LiCu3TiTe4 in P-43m, +1.5% biaxial strain in the (111) plane by GGA-PBEsol → volume 24 Å^3/atom
AgI4Li2Na in I-42m, -4.5% uniaxial deformation along [110] by GGA-PBEsol → min. optical phonon freq. at Γ (imag. as negative) 28.39 1/cm, mean clamped-ion dielectric constant 3.540, directionally averaged long-wavelength refractive index 1.881
Al2In2NSb3 in Pmm2 by LDA → density of states N(E) averaged over approximately EF ± 0.4 eV 0.198 states/eV per atom
Ag2SeTe3Y2 in Cm by r²SCAN → volume 29 Å^3/atom
barium nickelate in P6_3mc, +2.4% uniaxial deformation along [1-100] by r²SCAN (remark: doubtful; without LO-TO splitting) → highest optical phonon frequency at Γ 646 1/cm
LiNaAg2I4 in I-42m by r²SCAN → mean clamped-ion dielectric constant 3.562, directionally averaged long-wavelength refractive index 1.887, birefringence n∥ − n⊥ relative to the optic axis -0.058
Cd5SSe3Te in R3m, 8 GPa by HSE → calculated minimum direct band gap 1.015 eV
RbScTe2 in P6_3/mmc, (0001) biaxial strain, ε = -0.8% by GGA-PBEsol (remark: doubtful) → mean clamped-ion dielectric constant 8.522, directionally averaged long-wavelength refractive index 2.919
Ba2CaCl6 in P-62m by r2SCAN+D3(BJ) → electron band mass 0.58 m_e
BaCdO6Pt2 in Amm2 by TASK (remark: doubtful) → directional harmonic mean hole mass ⟨1/mh*⟩⁻¹ 2.191 m_e
SiO2 in Ibam by optB86b-vdW (remark: doubtful: it includes the strain energy of another functional's geometry) → E_f -2.9 eV atom⁻¹; vs measured: SiO2 (phase not stated): formation enthalpy -217.7 kcal/mol (298 K, crystalline)
AcAs2N2PZn2 in Fmm2 by r²SCAN → mean nearest-neighbour distance of As 2.301 angstrom
Be5Se2Te3 in I-4m2 by MGGAC → directional harmonic mean hole mass ⟨1/mh*⟩⁻¹ 0.393 m_e
Li3Tl in Fm-3m, biaxially strained by +1% in the (111) plane, cell otherwise fixed by HISS → calculated energy gap 0.0 eV
V2SiSb3 in P-4m2 by r2SCAN-L → density of states N(E) averaged over approximately EF ± 0.2 eV 0.525 states/eV per atom
MgNbPt2 in P4/mmm by r²SCAN → ρab (phonon-limited, 300 K) 11.24 μΩ cm, 300 K lattice-scattering resistivity along c 8.100 μΩ cm, λep 0.269, mean free path of electrons at 300 K 18.06 nm
Y3ScC2S2 in P3m1 by TPSS (remark: doubtful: it includes the strain energy of another functional's geometry) → E_f -1.4 eV atom⁻¹
BrLa3O4 in P4/mmm by HISS → calculated energy gap 4.4 eV
ZrSn3S5Se3 in R3m by GGA-PBEsol → volume 24 Å^3/atom
Ta4W3Al in Pmmm by MACE-MPA-0 (machine-learned potential) → E_f -0.1 eV atom⁻¹
BaZnGe in P63/mmc by LDA → density of states N(E) averaged over approximately EF ± 0.2 eV 0.334 states/eV per atom
half-Heusler NbRuSb in F-43m, (001) biaxial strain, ε = -2.4% by GGA-PBEsol → volume 19 Å^3/atom
BaNa2O2 in P-3m1 by r²SCAN → directionally averaged lattice thermal conductivity κL at 300 K 3.208 W/m-K, lattice thermal conductivity perpendicular to the c axis at 300 K 3.493 W/m-K, lattice thermal conductivity parallel to c (300 K) 2.638 W/m-K, average κL at 300 K (isotopically pure) 3.213 W/m-K
La2RhZnC in P4/mmm by PET-MAD-S 1.6 (machine-learned potential) → volume 22 Å^3/atom
Pd2ReTi3 in P4/mmm by GGA-PBEsol → volume 15 Å^3/atom
Al2MnTe4 in I-42m by GGA-PBEsol → maximum site-projected spin moment 4.203 Bohr magnetons
Al3C2GaO2 in Fmm2 by r²SCAN → electron band mass 0.28 m_e
GeS5Sr4 in I4, 4 GPa by HSE12s (remark: without LO-TO splitting) → highest optical phonon frequency at Γ 277 1/cm
PtNiCu6 in P4/mmm by GGA-PBEsol → density of states N(E) averaged over approximately EF ± 0.2 eV 0.544 states/eV per atom, Hill shear modulus 58.56 GPa, Hill-averaged Young's modulus 159.4 GPa, elastic stiffness c11 233.4 GPa, elastic stiffness c12 167.2 GPa, elastic stiffness c13 173.4 GPa
Al2CuTi3 in P3m1 by LDA (VWN) → density of states N(E) averaged over approximately EF ± 0.2 eV 0.988 states/eV per atom
SrHfPd2Al in I-4m2 by GGA-PBEsol → density of states N(E) averaged over approximately EF ± 0.2 eV 0.925 states/eV per atom, direction-averaged Drude plasma frequency 3.651 eV, bare in-plane plasma frequency ωp,ab 3.932 eV, Drude plasma energy ħω_p along the c axis 3.011 eV, directionally averaged resistivity–mean free path product 13.33 10⁻¹⁶ Ω m², bulk resistivity × MFP, basal plane 12.08 10⁻¹⁶ Ω m²
BaGe2NiRu in I-4m2 by r²SCAN → density of states N(E) averaged over approximately EF ± 0.2 eV 0.305 states/eV per atom, direction-averaged Drude plasma frequency 2.920 eV, bare in-plane plasma frequency ωp,ab 2.636 eV, Drude plasma energy ħω_p along the c axis 3.418 eV, directionally averaged resistivity–mean free path product 29.85 10⁻¹⁶ Ω m², bulk resistivity × MFP, basal plane 35.27 10⁻¹⁶ Ω m²